[LAK] Hf2CN (R-3m, #166), (0001)-plane biaxial strain: -1%: density of states within about 0.2 eV of the Fermi energy = 0.201 states/eV per atom, average Fermi velocity = 9.793 10⁵ m/s
[DFT-PBE] NiAs-type MoN (P63/mmc, #194), (0001)-plane biaxial strain: +1%: density of states within about 0.2 eV of the Fermi energy = 0.473 states/eV per atom, average Fermi velocity = 6.818 10⁵ m/s